First-principles data

We ran PBEsol on Ni [Fm-3m] (in tension along [111], other stresses relaxed) and found that its length of the most stretched Ni–Ni bond at 0% tensile strain is 2.450 Å, its length of the most stretched Ni–Ni bond at 1% tensile strain is 2.465 Å, its length of the most stretched Ni–Ni bond at 2.5% tensile strain is 2.487 Å, its length of the most stretched Ni–Ni bond at 5% tensile strain is 2.525 Å, its length of the most stretched Ni–Ni bond at 7.5% tensile strain is 2.564 Å and its length of the most stretched Ni–Ni bond at 10% tensile strain is 2.604 Å.
When the ligand transfer F* + BCl3 → Cl* + BFCl2, which hands Cl to a top Hf atom (originally bonded to 6 F; already with 1 Cl in place of as many F) on HfF4 surface with (100) orientation (1.52 nm² cell) is calculated with ωB97M-V//r²SCAN+rVV10 (remark: r2SCAN+rVV10 missed its lab check on barriers; no saddle was found), the energy barrier from the adsorbed state is 0.51 eV.
When an O atom (neighbours In at 2.02 Å (which has 4 O), In at 2.08 Å (5 O), In at 2.32 Å (6 O), In at 2.44 Å (6 O); 2.48 Å from the defect) at an O vacancy (charge +2; the missing O was bonded to 3 In; nearest metals In at 2.3 Å, In at 2.3 Å, In at 2.4 Å, Zn at 3.1 Å and In at 3.6 Å) in non-crystalline In-Zn oxide of metal composition In:Zn = 2:1 is calculated with LAK on r²SCAN geometries (remark: such values missed their lab check; a learned potential made the glass), the nuclear quadrupole coupling constant C_Q of ¹⁷O is -2.41 MHz and the asymmetry parameter of the nuclear quadrupole interaction is 0.73.
When cerium-doped tetragonal-phase Hf0.5Zr0.5O2 (P42/nmc), doping level 12.5% of cation sites (clamped to the polar phase's (001) plane at 0% biaxial strain, in its own lowest orientation, one quasi-random Hf14Zr14Ce4O64 cell) is calculated with PBEsol (remark: the same calculation in r2SCAN+rVV10 missed its lab check), the energy above the polar Pca2_1 film is 32.1 meV per formula unit.
When a substitutional Ga impurity at the Ti site paired with an O vacancy in rutile TiO2 (charge +2, spin 1/2, about C1 symmetry, nucleus: Ga with 5 O at 1.84 to 2.02 Å, part of the defect, 2.02 Å from the atom with the most spin) is calculated with r²SCAN on HSE06 geometries, the ⁶⁹Ga quadrupolar coupling constant CQ is 25.9 MHz and the Voronoi atomic spin population ρ is -0.009 electrons.
When Ni(PF3)4* → Ni(PF3)3* + PF3* on PF3-precovered (1.9 nm⁻²) Ni/Si-terminated NiSi(111) (1.54 nm² cell) is calculated with rev-vdW-DF2, the transition-state Ni–P bond length for the bond being broken is 2.35 Å, the magnitude of the imaginary frequency at the transition state in the rigid-slab approximation is 37 cm-1, the net adsorbate charge at the transition state from Bader analysis is -0.31 e and the ΔZPE‡ (forward) is -0.04 eV.
We ran DD-PBE0 on HSE06 geometries on a B antisite on the N site paired with a substitutional Si impurity at the B site in h-BN [P63/mmc, No. 194] (at the measured lattice, charge 0, spin 1/2, about Cs symmetry, nucleus: N with 2 B at 1.43 to 1.45 Å and 1 Si at 1.66 Å, 3.01 Å from the atom with the most spin, mean of 2 alike) and found that its isotropic hyperfine parameter A_iso of ¹⁴N is 0.41 MHz, its ¹⁴N anisotropic hyperfine constant b (A∥ = a + 2b) is 0.77 MHz, its ¹⁴N NQCC is -0.87 MHz and its Voronoi atomic spin population ρ is 0.010 electrons.
When a Zn atom (bonded to 4 O; 3.20 Å from the defect) at interstitial H (charge -1; as a hydroxyl; nearest metals Ga at 2.4 Å, Ga at 2.6 Å, Zn at 2.6 Å, Zn at 2.8 Å and Zn at 3.0 Å) in non-crystalline Ga-Zn oxide of metal composition Ga:Zn = 1:2 is calculated with HSE06 on r²SCAN geometries (remark: such values missed their lab check; a learned potential made the glass; metals trap two of the electrons, and in HSE06 such forms are almost never as stable as charge +1; the sign means little, as η is near 1), the QCC C_Q for Zn-67 is 16.7 MHz.
When a substitutional Rh impurity at the Al site in rhombohedral LaAlO3 is calculated with DD-RSH-CAM, the minimum Rh–O interatomic distance in charge state -1 is 2.03 Å, the distance of the Rh atom from the lattice site, charge -1 is 0.00 Å, the minimum Rh–O interatomic distance in charge state -2 is 2.14 Å and the distance of the Rh atom from the lattice site, charge -2 is 0.02 Å.
When a ligand-transfer intermediate in the gas-phase reaction NbF5 + In(CH3)3 → Nb(CH3)F4 + In(CH3)2F (singlet, with both the old and the new bonds) is calculated with ωB97X-D3(BJ), the molar entropy at 298 K and 1 bar referenced to the isolated reactants is -183.7 J/(mol K) and the sum of Hirshfeld charges on the atoms of the first reactant is -0.20 e.
We ran rev-vdW-DF2 on the reaction Rh(C2H4)2(Cp)* + H* → Rh(C2H4)2* + CpH* on Rh(211) precovered with 11.2 H per nm² (1.78 nm² cell) (remark: this method missed its lab check on clean surfaces' barriers; an adsorbate's ring lies on the surface, and has nearly left its metal; an adsorbed state may be short-lived; only an estimate, as no saddle converged) and found that its activation barrier with respect to the separately adsorbed reactants is 0.69 eV.
We ran r²SCAN + T-matrix and Boltzmann transport on a Ni interstitial in zinc-blende BP [F-43m, No. 216] (charge +1, 1 unpaired electron, no free-carrier scattering, 1e20 defects/cm³) (remark: this method missed its lab check on dopants that give free carriers; leaves out scattering by the defect's spin or reorientation; sensitive to a small gap between the defect's levels) and found that its relative decrease in lattice thermal conductivity κL at room temperature is 66 % and its extra thermal resistivity at room temperature is 4.1 m K/kW.
We ran r²SCAN on a Ga atom (bonded to 6 O; to 5 O without the defect; 3.49 Å from the defect) at an O vacancy with one H 3.5 Å away (charge -1; as H on metal; the missing O was bonded to 3 In and 1 Zn; the metals nearest to the vacant site are Zn at 1.5 Å, Zn at 1.7 Å, Zn at 1.8 Å, Zn at 2.4 Å and Zn at 3.2 Å) in InGaZnO4 with an amorphous structure (remark: not checked against measurements; a learned potential made the glass; metals trap two of the electrons, and in HSE06 such forms are almost never as stable as charge +1; includes a lasting rearrangement of the glass; without the cell's charged background, about 0.2 eV higher per unit of positive charge; with the core hole its sign may differ) and found that its initial-state ΔBE(Ga 1s) vs. the Ga mean in the defect-free film is 0.27 eV and its defect-induced initial-state shift in the Ga 1s binding energy of the same atom is -0.02 eV.
We ran r²SCAN+rVV10 on the reaction O-BMe2* + NH3 → O-BMe(NH2)* + CH4 (co-reactant's ligand exchange; following O-H* + BMe3 → O-BMe2* + CH4; the grafted B is bonded to one O of the surface) on SiO2(101) (α-cristobalite, 4.9 single silanols/nm²) (1.63 nm² cell) (remark: charges from the smooth valence density) and found that its effective Bader charge at the TS geometry of the O atom taking part in the reaction is -1.50 e, its effective Bader charge at the TS geometry of the B atom taking part in the reaction is 2.14 e, its effective Bader charge at the TS geometry of the C atom taking part in the reaction is -0.55 e and its effective Bader charge at the TS geometry of the N atom taking part in the reaction is -1.52 e.
When C on Al's site next to Zn on Al's site in α-Al2O3 [R-3c] (charge +3, spin 3/2, about C3 symmetry, nucleus: C with 3 O at 1.29 Å, part of the defect, 2.86 Å from the atom with the most spin) is calculated with HSE06 (remark: a state with opposed spins is lower; the ground state is unsure), the smallest-magnitude principal value of the ¹³C hyperfine tensor is -0.17 MHz, the intermediate-magnitude principal value of the ¹³C hyperfine tensor is -0.17 MHz, the largest-magnitude principal value of the ¹³C hyperfine tensor is 0.72 MHz and the core contribution to A_iso(¹³C) is -0.01 MHz.
We ran transition-state theory on r²SCAN+rVV10 on a lone Cr adatom at a step of Ag(100) whose edge runs along a close-packed row (remark: this method missed its lab check on barriers) and found that its per-path rate constant for adatom hopping on the terrace at 25 °C is 130000 s⁻¹, its per-path rate constant for adatom hopping on the terrace at 100 °C is 4.1e+06 s⁻¹, its per-path rate constant for adatom hopping on the terrace at 250 °C is 2e+08 s⁻¹ and its per-path rate constant for adatom hopping on the terrace at 400 °C is 1.7e+09 s⁻¹.
We ran r²SCAN+rVV10//rev-vdW-DF2 on the reaction CH3NH2* → CH3* + NH2* on Al/Ru-terminated RuAl(110) (remark: not checked against measurements; the slab's lower magnetic state isn't used) and found that its energy of reaction with all species adsorbed separately is -0.35 eV.
When a substitutional Pd impurity at the Sn site in rutile SnO2 (net spin 0 μB at charge 0 and 1 μB at charge -1) is calculated with HISS + one-dimensional multiphonon theory with HSE06 coupling (remark: the carrier changes its orbital on the way; other routes probably dominate; such values missed their lab check badly, and real capture can be far faster), the direct nonradiative multiphonon hole capture cross section at room temperature, initial charge state -1 is 1.2e-24 cm².
We ran harmonic transition-state theory on RPBE//rev-vdW-DF2 on the reaction NH3* → NH2* + H* on Ru/Si-terminated CsCl-type RuSi(110) precovered with 6.2 N per nm² (0.97 nm² cell) (remark: the surface itself rearranges) and found that its log10 kf(200 °C) in s⁻¹ is -0.1, its log10 kf(300 °C) in s⁻¹ is 2.2 and its log10 kf(400 °C) in s⁻¹ is 3.9.
We ran HSE06 on r²SCAN+rVV10 geometries on wurtzite AlN with Ca on 8.33% of the cation sites and Hf on 8.33% of the cation sites ((0001) film at +1% biaxial strain, one quasi-random Al40Ca4Hf4N48 cell, lowest unconstrained path found for polarization reversal in 48 formula units) (remark: not checked against measurements) and found that its polarization reversal barrier is 65.7 meV per formula unit.
We ran LDA on antipolar orthorhombic Pbca Hf0.5Zr0.5O2 with a scandium cation fraction of 12.5% and a compensating oxygen-vacancy concentration of 3.12% of O sites (clamped to the polar phase's (111) plane at -2% biaxial strain, in its own lowest orientation, one quasi-random Hf14Zr14Sc4O62 cell) (remark: not checked against measurements; the polar phase is strongly distorted) and found that its energy above the polar Pca2_1 film is 5.3 meV per formula unit.
We ran r²SCAN+rVV10 on an F atom (bonded to Hf of the surface) of reacted HF (split into F (on Hf) and H (on O)) on hydroxylated (001) face of monoclinic-phase HfO2 bearing 7.6 bridging OH groups per square nanometer (coverage 0.95 per nm²) (remark: other products may be lower) and found that its fluorine–hafnium bond distance to the surface is 1.99 Å and its vertical offset Δz from the highest non-H atom of the pre-adsorption surface is 0.7 Å.
When a 3-atom Ni cluster on β-Si3N4(10-10) with 4.5 NH2 and 4.5 NH per nm² (lowest form found, unreacted with the surface) is calculated with r²SCAN+rVV10 (remark: this method missed its lab check; may include a change of the surface itself; an atom lies within the surface; rests on an intact structure that is metastable against reacting with the surface; the flat form isn't level), the dissociation energy for loss of one atom as an isolated adatom is 1.78 eV.
When interstitial Pt in MgZn3Se4 [P-43m] (an ordered alloy) is calculated with G0W0@r²SCAN + r²SCAN relaxation energies (remark: a lower state may be missing; spin-orbit coupling matters here, and is left out; less sure for a partly filled d or f shell; the host's gap may be too narrow; not converged with the cell's size; not checked against measurements), the (2+/+) defect level above the top of the valence band is 0.54 eV and the (+/0) defect level above the top of the valence band is 0.90 eV.
When a Si antisite on the Hf site paired with an O vacancy in HfSiO4 [I41/amd, No. 141] (charge +1, spin 1/2, about Cs symmetry, nucleus: O with 1 Si at 1.63 Å and 2 Hf at 2.09 to 2.31 Å, 3.27 Å from the atom with the most spin, mean of 2 alike) is calculated with HSE06 (remark: this charge is never the stable one), the ¹⁷O isotropic hyperfine coupling constant is -3.80 MHz, the ¹⁷O anisotropic HFCC A_aniso (A∥ = A_iso + 2A_aniso) is -1.57 MHz, the Voronoi atomic spin population ρ is 0.018 electrons and the spin-up minus spin-down p occupation in the atom's PAW sphere is 0.006 electrons.
When supported Au_3 on the bare CoSi2(111) surface terminated by the Si-Co-Si trilayer (lowest form found, unreacted with the surface) is calculated with RPBE (remark: the same calculation in r2SCAN+rVV10 missed its lab check), the cluster binding energy per atom vs. separated adatoms on the surface (positive = bound) is -0.30 eV, the dissociation energy for loss of one atom as an isolated adatom is -0.40 eV, the per-atom energy with the bulk metal as zero is -0.15 eV and the Eb/n relative to isolated gas-phase atoms (positive = bound) is 2.61 eV.
We ran HSE06 on a substitutional Sb impurity at the Al site in ordered In0.5Al0.5P [P-4m2, No. 115] and found that its minimum Sb–P interatomic distance in charge state +2 is 2.50 Å, its distance of the Sb atom from the lattice site, charge +2 is 0.00 Å, its minimum Sb–P interatomic distance in charge state +1 is 2.58 Å, its distance of the Sb atom from the lattice site, charge +1 is 0.05 Å, its minimum Sb–P interatomic distance in charge state 0 is 2.60 Å and its distance of the Sb atom from the lattice site, charge 0 is 0.24 Å.
When one adsorbed Zn atom on an Ir(100) substrate is calculated with r²SCAN+rVV10, the shortest interatomic distance to Ir at the top of the lowest hopping barrier is 2.45 Å, the adatom z coordinate at the saddle point of the easiest hop, with the clean surface's topmost atom at z = 0 is 2.02 Å, the net atomic charge from Bader analysis at the saddle of the easiest hop is 0.45 e and the adatom spin moment magnitude (Hirshfeld) at the lowest-barrier hopping saddle point is 0.00 Bohr magnetons.
We ran r²SCAN on an O atom (bonded to 3 Ga; 3.60 Å from the defect) at interstitial H (charge +1; as a hydroxyl; nearest metals Ga at 2.4 Å, Zn at 2.5 Å, Zn at 2.5 Å, Ga at 2.6 Å and Ga at 2.8 Å) in non-crystalline Ga-Zn oxide of metal composition Ga:Zn = 5:1 (remark: such values missed their lab check; a learned potential made the glass) and found that its nuclear quadrupole coupling constant C_Q of ¹⁷O is 5.15 MHz and its asymmetry parameter of the nuclear quadrupole interaction is 0.63.
When a Ga atom (bonded to 5 O at 1.85 to 2.18 Å) in non-crystalline In-Ga oxide of metal composition In:Ga = 1:2 (defect-free, quenched sample 8) is calculated with HSE06 on r²SCAN geometries (remark: such values missed their lab check; a learned potential made the glass), the C_Q(⁷¹Ga) is 25.1 MHz.
We ran rev-vdW-DF2 on substitutional H on one Al site 4.0 Å below the Al-terminated Al3Ti(110) surface (H sits at the side of the vacancy, whose formation is included) and found that its height of H relative to the top atomic plane of the clean surface is -3.16 Å, its H displacement from the ideal lattice site is 1.22 Å, its nearest-neighbor H–Ti distance is 1.94 Å, its nearest-neighbor H–Al distance is 2.09 Å, its H Bader charge is -0.65 e and its largest shift in a host atom's position is 0.17 Å.
When the reaction Si-CH3 + HBr → Si-Br + CH4 of one molecule with one Si-CH3 bond in amorphous hydrogenated silicon carbide (a-SiC:H) containing 42 at.% hydrogen (Si40C44H60 model) (at one 1.88 Å bond picked for a low transition state, with the attacked Si bonded to 4 C, and the leaving C to 3 H and 1 Si at angles of 106°, 108° and 120° to the bond) is calculated with r²SCAN+rVV10 (remark: not checked against measurements; the glass is a bond-switching model), the initial-state energy (molecule next to the bond) referenced to the free gas and the bare glass is 0.58 eV.